DFT results

disilicon dinitride oxide (Cmc21), Ni-on-Si substitution (Ni_Si), charge +1, spin 5/2, about C1 symmetry, nucleus: Si with 1 O at 1.61 Å and 3 N at 1.71 to 1.74 Å, 3.09 Å from the atom with the most spin, mean of 2 alike
functional: DD-PBE0 on HSE06 geometries
spin density integrated over the atom's Voronoi cell: 0.004 electrons

tungsten mononitride (Pm-3m), interstitial Bi atom (Bi_i)
functional: optB86b-vdW on r2SCAN geometries
remark: not checked against measurements; it pushes an atom of W off its site
dissolution energy of Bi, referenced to bulk Bi: 6.69 eV

*Al(CH3)3 decomposition to *Al(CH3)2 + *CH3 over the Al-terminated (110) facet of Al3Ti already covered by 8.6 Br adatoms per nm², in-plane cell area 1.4 nm²
functional: harmonic transition-state theory on r2SCAN+rVV10//rev-vdW-DF2
remark: the same calculation in rev-vdW-DF2 missed its lab check on clean surfaces' barriers; the layer has a lower arrangement that the search missed; the surface itself rearranges; counts from the reactant's rearranged layer; the top may be too high, as its layer is in a higher form than the reactant's; may include a further rebuilding of the surface; any barrier to entering the layer is left out
log10 of the reactive sticking coefficient at 300 °C, neglecting site blocking by the layer: -9.0

pre-reaction complex of the gas-phase ligand exchange TaI5 + SiH(CH3)3 → TaHI4 + SiI(CH3)3, 2S+1 = 1
functional: PBE0-D3(BJ)//ωB97X-D3(BJ)
remark: not checked against measurements
relative enthalpy ΔH at 298 K (isolated reactants taken as zero): -57.2 kJ/mol

cadmium telluride (F-43m), Cu_i at the core of the undissociated screw dislocation, Burgers vector 1/2⟨110⟩, line along ⟨110⟩, core structure: shuffle set, in the middle of a six-membered ring, one defect per 18.5 Å of line
functional: DFT (r2SCAN)
d_NN(Cu) at the dislocation core, q = +1: 2.45 Å
Löwdin Q(Cu), core site, charge state +1: 0.41 e
distance r from the core center, most stable site, charge state +1: 3.6 Å
percentage excess in Voronoi volume, in the pristine core, at its preferred site in charge state +1: -1.3 %

diffusion of the interstitial H along the Σ3 (111)[1-10] symmetric tilt grain boundary in rock-salt TiN
functional: RPBE
remark: not checked against measurements
defect segregation energy, E_seg, from the TiN bulk to the boundary (negative for attraction): -1.26 eV

zirconium mononitride (Fm-3m), uniaxial tension along [100] superimposed on a constant hydrostatic pressure of 8 GPa, other stress components relaxed, stress and strain relative to the hydrostatic state
functional: DFT (r2SCAN)
lateral strain in the [010] direction at 1% elongation: -0.2 %
lateral strain in the [010] direction at 2.5% elongation: -0.4 %
lateral strain in the [010] direction at 5% elongation: -0.8 %
lateral strain in the [010] direction at 7.5% elongation: -1.1 %

the aqueous cleavage of the Ge-Si bond of Ge(SiH3)(OH)F-SiH3 (a cluster model of SiGe) by OH⁻, 3 further explicit waters, etchant at 1 mol/L, associative path
functional: ωB97M-V/SMD//B3LYP-D4
remark: this method missed its lab check; ωB97M-V's barriers for Ge and SiGe are far above those from measured etch rates
free energy of activation ΔG_act (25 °C, max. rise from reactants or any prior minimum): 88.7 kJ/mol
log10(k_Eyring/s⁻¹) per bond at 25 °C with 1 mol/L etchant: -2.7
common logarithm of the per-bond second-order rate constant k_2 in L mol⁻¹ s⁻¹ (Eyring theory, 25 °C, infinite dilution): 0.2

A-lanthana, Cu-on-La substitution (Cu_La), q = 0
functional: DFT (r2SCAN)
remark: such values missed their lab check
average initial-state O 1s core-level shift (CLS, binding-energy scale) from pristine bulk for 3 atoms in the shell 2.0 Å from the defect center, lower in value of the shell's 2 environments: 0.70 eV
initial-state chemical shift of the oxygen 1s binding energy, referenced to the perfect lattice, for the atom with the higher value of 2 distinct kinds lying 2.0 Å from the centre of the defect: 0.94 eV
O 1s XPS binding energy shift from the pristine host (initial-state approximation, one atom 2.9 Å away from the defect center): -0.44 eV
initial-state O 1s core-level shift (CLS) in binding energy vs. pristine bulk, mean over 2 atoms 3.4 Å from the defect centre: -0.31 eV
O 1s XPS binding energy shift from the pristine host (initial-state approximation, one atom 3.9 Å away from the defect center): -0.01 eV
initial-state O 1s core-level shift (CLS) in binding energy vs. pristine bulk, mean over 2 atoms 4.1 Å from the defect centre: 0.05 eV

hydroxylated w-ZnO(0001) with a bridging OH coverage of 5.6 nm⁻², surface Zn atom (bonded to 3 O, and to C of the adsorbate; 1.0 Å below the adsorbate-free surface's top heavy atom) beside reacted GaEt3 (split into C4H10Ga (on O) and C2H5 (on Zn)), at a coverage of 0.92/nm²
functional: HSE06 ΔSCF on r2SCAN+rVV10 geometries
remark: its lab check passed, but had no case like this; the slab has an unscreened polarization field; the slab's own field lowers the top's lines by roughly 0.2 eV against the substrate's; other products may be lower
Zn 2p3/2 BE shift from the substrate signal: -0.17 eV

amorphous In-Ga oxide (In:Ga = 1:5), O atom (bonded to 3 Ga at 1.83 to 2.09 Å), defect-free, quenched sample 4
functional: DFT (r2SCAN)
remark: such values missed their lab check; a learned potential made the glass; the sign means little, as η is near 1
¹⁷O C_Q: 5.50 MHz
electric field gradient asymmetry parameter: 0.90

bare (101) surface of anatase TiO2, reaction AlCl3 → AlCl2* + Cl* (dissociative adsorption), in-plane supercell area of 1.16 nm²
functional: HSE06-D3(BJ)//r2SCAN+rVV10
remark: r2SCAN+rVV10 missed its lab check on barriers
E(TS) − E(adsorbed reactants): 0.95 eV
E(TS) − E(separated reactants): -1.91 eV
reverse barrier height: 0.86 eV

wurtzite BeO (P63mc), F on O's site, net spin 1 μB at charge 0 and 0 μB at charge -1
functional: HISS
remark: one charge is never the lowest (negative U); this method missed its lab check
(0/-) charge transition level above the VBM: 8.19 eV
(0/-) charge transition level below the CBM: 2.65 eV

HZO (Pc), W-Mg pair (W_Hf–Mg_Hf), polar orthorhombic phase, Hf and Zr in alternate (001) planes, charge +1, spin 1/2, about C1 symmetry, nucleus: O with 2 Hf at 2.02 to 2.20 Å and 1 Zr at 2.16 Å, 2.64 Å from the atom with the most spin
functional: hybrid DFT (HSE06)
¹⁷O principal hyperfine coupling constant (smallest in magnitude): -0.58 MHz
¹⁷O principal hyperfine coupling constant (middle by magnitude): -0.74 MHz
¹⁷O principal hyperfine coupling constant (largest in magnitude): -29.3 MHz
core-polarisation term of the isotropic ¹⁷O HFCC: 7.91 MHz

(101) surface of α-cristobalite SiO2 with 4.9 Q³ silanols per nm², reaction O-Pd(acac)* + N2H4 → O-Pd(NHNH2)* + Hacac (co-reactant's ligand exchange; following O-H* + Pd(acac)2 → O-Pd(acac)* + Hacac; the grafted Pd is bonded to one O and one OH of the surface), in-plane supercell area of 1.63 nm²
functional: r2SCAN+rVV10
remark: so low a frequency is only rough
lower bound for the imaginary frequency ν‡ at the saddle point: 78 cm-1

bare (-111) surface of monoclinic HfO2, C atom (in C3H10NSi; bonded to 3 H and Si; one of 3 alike) of reacted SiMe3(NHSiMe3) (split into C3H9Si (on O) and C3H10NSi (on Hf)), at a coverage of 0.76/nm²
functional: PBEsol ΔSCF on r2SCAN+rVV10 geometries
remark: not checked against measurements; other products may be lower
core-level C 1s binding-energy shift (relative to C bonded to 3 H and Si in gaseous SiMe3(NHSiMe3)): -0.44 eV